r2SCAN gives Cu3(PO4)2 (P-3m1) a me* in the ab plane of 11 m₀ and an electron effective mass along c of 30 m₀. r2SCAN predicts that Mg7SiN6 (Ibam) has an electron effective mass along c of 0.26 m₀, an effective mass of electrons along the crystallographic a axis of 0.30 m₀ and an electron m* (∥ b) of 0.30 m₀.